Calculated properties

With PBEsol + Landauer transport, we obtain for the Σ11 (332)[1-10] symmetric tilt grain boundary in rock-salt ZrN (remark: the same calculation in r2SCAN missed its lab check on pure metals' clean boundaries; a lower structure may exist) a resistance–area product (RA) of 1.37 fΩ m², a mean reflection coefficient for electrons of 61.4 % and an area-normalized Landauer conductance of 0.4490 ×10¹⁵ S/m².
Calculations on the bcc W(110) / about 10 Å of melt-quenched Ti2ON / bcc W(110) junction (mean of 3 small samples, listed from the bottom up, close-packed rows parallel) with r2SCAN + Landauer transport (remark: this method missed its lab check on sharp joins of pure metals; a learned potential made the glass; the film has reacted with the leads) yield a resistance–area product (RA) of 6.17 fΩ m².
Calculations on the Σ3 (11-1)/(-1-15)[1-10] asymmetric tilt grain boundary in rock-salt HfN with PBEsol + Landauer transport (remark: the same calculation in r2SCAN missed its lab check on pure metals' clean boundaries) yield a resistance–area product (RA) of 1.75 fΩ m², a mean electron reflectivity seen from the (11-1) grain of 68.1 %, a mean electron reflectivity seen from the (-1-15) grain of 65.4 % and an area-normalized Landauer conductance of 0.3821 ×10¹⁵ S/m².
Calculations on Rh substituting for Al at the asymmetric 52.2° grain boundary (3 -4 0)/(2 -11 10) (Σ75) in CsCl-type RhAl (lowest arrangement found, 3.01 antisite atoms per nm²) with PBEsol + Landauer transport (remark: the same calculation in r2SCAN missed its lab check on pure metals' clean boundaries) yield a resistance–area product (RA) of 4.92 fΩ m², a mean electron reflectivity seen from the (3 -4 0) grain of 67.9 %, a mean electron reflectivity seen from the (2 -11 10) grain of 67.7 % and an area-normalized Landauer conductance of 0.1378 ×10¹⁵ S/m².
With r2SCAN + Landauer transport, we obtain for a Σ = 5 (310)/[001] symmetric tilt grain boundary of FCC Rh (remark: this method missed its lab check; may not be converged) a resistance–area product (RA) of 0.526 fΩ m², a mean reflection coefficient for electrons of 55.4 % and an area-normalized Landauer conductance of 1.053 ×10¹⁵ S/m².
Calculations on the fcc Cu(111) junction with an C areal density of 7.5 × 10¹⁸ m⁻² between the two Cu leads (layers from bottom to top, close-packed rows in parallel, the two leads related by a twin) with PBEsol + Landauer transport (remark: the same calculation in r2SCAN missed its lab check on sharp joins of pure metals; an idealized interface; a lower structure may exist) yield a resistance–area product (RA) of 0.557 fΩ m², a mean reflection coefficient for electrons of 38.3 % and an area-normalized Landauer conductance of 0.6878 ×10¹⁵ S/m².
Calculations on the Σ3 (110) twist grain boundary in fcc Ir with PBEsol + spin-orbit coupling + Landauer transport (remark: the same calculation in r2SCAN missed its lab check; may not be converged) yield a resistance–area product (RA) of 0.635 fΩ m², a mean reflection coefficient for electrons of 55.0 % and an area-normalized Landauer conductance of 0.8656 ×10¹⁵ S/m².
With PBEsol + Landauer transport, we obtain for the hcp Os(0001) / fcc Ir(111) junction (listed from the bottom up, strained by up to 0.4%, close-packed rows parallel) (remark: the same calculation in r2SCAN missed its lab check; an idealized interface) a resistance–area product (RA) of 0.324 fΩ m², an average electron reflection coefficient, incident from the bottom Os of 25.3 %, an average electron reflection coefficient, incident from the top Ir of 43.4 % and an area-normalized Landauer conductance of 1.059 ×10¹⁵ S/m².